Simulation summary

formula	symmetry	case	theory	remark	result
non-crystalline In2O3	-	O atom (neighbours In at 2.10 Å (which has 5 O), In at 2.15 Å (6 O), In at 2.26 Å (6 O)), defect-free, melt-quenched sample 2, broadened by 1 eV, energy scale aligned to the experimental peak of ZnO	r2SCAN with a full core hole	not checked against measurements; a learned potential made the glass	peak cross-section of the O K-edge absorption (1st of 3 peaks) 0.89 Mb; peak cross-section of the O K-edge absorption (2nd of 3 peaks) 0.78 Mb; peak cross-section of the O K-edge absorption (3rd of 3 peaks) 0.33 Mb
fivefold site on the (100) surface of ScF3	-	reaction Sc* + 3 F* + Si(CH3)3(OCH3)(g) → Sc vacancy + ScF2(OCH3)(g) + SiF(CH3)3(g) at a top Sc atom (originally bonded to 5 F), 1.62 nm² supercell	rev-vdW-DF2//r2SCAN+rVV10	r2SCAN+rVV10 missed its lab check on which materials etch; the vacancy's form may be peculiar to r2SCAN+rVV10	overall reaction energy per atom removed 5.01 eV
otherwise pristine GaP(001)-2×4 in the mixed-dimer model	-	reaction CH3* + H* → CH4(g) (recombinative desorption) at the two atoms of one dimer (Ga-CH3 and P-H), 2.36 nm² supercell	rev-vdW-DF2//r2SCAN+rVV10	r2SCAN+rVV10 missed its lab check on barriers; a higher saddle may lie on the way; the surface rearranged as it relaxed	activation barrier 1.57 eV; reverse barrier (from the adsorbed products) 1.61 eV
amorphous Ga-Zn oxide (Ga:Zn = 1:2)	-	O atom (bonded to 2 Ga and 1 Zn at 1.82 to 2.05 Å), defect-free, quenched sample 2	r2SCAN with semicore states	such values missed their lab check; a learned potential made the glass; the sign means little, as η is near 1	quadrupole coupling C_Q of ¹⁷O 5.08 MHz
gas-phase reaction SiH3(SH) → SiH2 + H2S	-	-	ωB97M-V//PBE0-D3(BJ)	not checked against measurements	reaction enthalpy at 298 K 270.7 kJ/mol; Gibbs energy of reaction at 298 K and 1 bar 229 kJ/mol; Gibbs energy of reaction at 500 K and 1 bar 200 kJ/mol; Gibbs energy of reaction at 700 K and 1 bar 173 kJ/mol
InGaZnO4 in a low-density amorphous state at 5.53 g/cm³	-	O atom (bonded to 1 In, 1 Ga and 1 Zn; 2.56 Å from the defect) at an O vacancy holding two H (charge 0; as two H on metals; the missing O was bonded to 2 In, 1 Ga and 1 Zn; nearest metals Ga at 1.7 Å, Zn at 2.1 Å, In at 2.5 Å, In at 2.8 Å and Ga at 2.9 Å)	r2SCAN meta-GGA	such values missed their lab check; a learned potential made the glass	quadrupole coupling C_Q of ¹⁷O 5.96 MHz; field-gradient asymmetry η 0.34
hexagonal Cu2MgLa	P6_3/mmc	DFT-r2SCAN optimised crystal structure	r2SCAN meta-GGA	-	product ρλ of resistivity and mean free path (constant mean free path, along a) 10.6 ×10⁻¹⁶ Ω m²; product ρλ of resistivity and mean free path (constant mean free path, along c) 23.9 ×10⁻¹⁶ Ω m²; product ρλ of resistivity and mean free path (constant mean free path, from the conductivity's mean over directions) 13.0 ×10⁻¹⁶ Ω m²
gaseous WEtCl5	-	name: pentachloro(ethyl)tungsten	B2GP-PLYP-D3(BJ)//ωB97X-D3(BJ)	not checked against measurements	vertical ionization energy 9.84 eV; adiabatic ionization energy (the cation is rearranged) 7.42 eV; vertical electron affinity 3.26 eV; adiabatic electron affinity 3.57 eV; anion vertical detachment energy 3.74 eV
HfO2, polar orthorhombic phase (Pca21)	-	-1% biaxial strain relative to the polar phase's (011) plane, lowest-energy orientation for this phase	r2SCAN+rVV10	-	effective coordination number of Hf 6.8; mean bond length of Hf 2.126 Å; effective coordination number of O 3.4; mean bond length of O 2.124 Å
cubic GaAs	F-43m	S replacing As at a full screw dislocation, Burgers vector 1/2⟨110⟩, line along ⟨110⟩, core structure: glide set, reconstructed with a double period, one defect per 16.0 Å of line	r2SCAN meta-GGA	not checked against measurements	transition level above the bulk valence band (+1/-1, at the core) 0.40 eV
Mo_i in a-C:H with 36 at.% H	-	charge state +1, EF at midgap, averaged over the lowest-energy site of each cell	HSE06 on r2SCAN geometries	not checked against measurements; the glass is a bond-switching model	solution energy (against a free Mo atom) -2.04 eV
clean p(2×2)-reconstructed Si0.5Ge0.5(100) surface with asymmetric dimers	-	C atom (in C2H6Al; bonded to 3 H and Al, and to Si of the surface) of reacted AlMe3 (split into C2H6Al (on Ge and Si) and CH3 (on Si)), 0.82 nm⁻² coverage	r2SCAN on r2SCAN+rVV10 geometries	one random arrangement of the alloy; other products may be lower	Bader charge of C (ground state) -0.85 e; Bader charge of C (with the core hole, counting its charge) -1.49 e; adsorbate's gain of Bader electrons with the core hole (which overstates the charge transfer) 0.36